[PET-OMat-S (machine-learned potential)] ordered Ba1.5Sr1.5MnN3 (P-6), (0001) plane strained biaxially by +1.5%: energy difference ΔE with respect to the unstrained lattice = 0.840 meV per atom, ⟨σ_∥⟩ (tension positive) = 0.376 GPa
[PBEsol] Ga3AlO6 (Cm), +3.6% uniaxial strain along [100], other dimensions held: energy difference ΔE with respect to the unstrained lattice = 8.867 meV per atom, σ (uniaxial, tension positive) = 7.987 GPa
[vdW-DF-cx] ordered Hf0.5Zr0.5Se2 (C2/m), strained +6.75% in shear between [010] and [001]: energy difference ΔE with respect to the unstrained lattice = 17.10 meV per atom, tangential stress = 3.267 GPa
[LDA] AlBN2 (R3m), (0001) plane strained biaxially by +0.5%: energy difference ΔE with respect to the unstrained lattice = 0.713 meV per atom, ⟨σ_∥⟩ (tension positive) = 2.961 GPa
[MACE-MPA-0 (machine-learned potential)] RbYCr2O6 (P4/mmm), -3.6% uniaxial strain parallel to [100]: energy difference ΔE with respect to the unstrained lattice = 8.345 meV per atom, σ (uniaxial, tension positive) = -6.537 GPa
[PET-OMat-S+D3(BJ) (machine-learned potential)] In3GaN4 (P-43m), +3.6% biaxial strain in the (110) plane, other dimensions held: energy difference ΔE with respect to the unstrained lattice = 35.40 meV per atom, ⟨σ_∥⟩ (tension positive) = 9.984 GPa
[GFN1-xTB (tight binding)] GaP (R-3m), (0001) plane strained biaxially by +1.5%: energy difference ΔE with respect to the unstrained lattice = 3.547 meV per atom, ⟨σ_∥⟩ (tension positive) = 1.524 GPa
[MACE-MPA-0+D3(BJ) (machine-learned potential)] Hf2TiSnS8 (Cm), (100) plane strained biaxially by +1.5%: energy difference ΔE with respect to the unstrained lattice = 4.853 meV per atom, ⟨σ_∥⟩ (tension positive) = 2.405 GPa